compound  case  method  remark  log10 K_assoc at T = 25 °C
[Fe(H2O)6]²⁺ + CN⁻ = [Fe(CN)(H2O)5]⁺ + H2O (aqueous)  ligand, in any protonation state: cyanide  r2SCAN-D4/SMD//B3LYP-D4 with no outer waters  the same calculation in ωB97M-V/SMD missed its lab check; the method's mean absolute error on like measurements is 8.8 log units  11.1